According to LAK on r2SCAN geometries, an O atom (bonded to 1 In, 1 Ga and 1 Zn; 3.67 Å from the defect) at interstitial H (charge -1; as H on metal; nearest metals Zn at 1.7 Å, Zn at 1.8 Å, Ga at 3.0 Å, Ga at 3.0 Å and Zn at 3.2 Å) in amorphous InGaZnO4 (remark: such values missed their lab check; a learned potential made the glass; usually not the lowest form at this charge) has a quadrupole coupling C_Q of ¹⁷O of 4.25 MHz.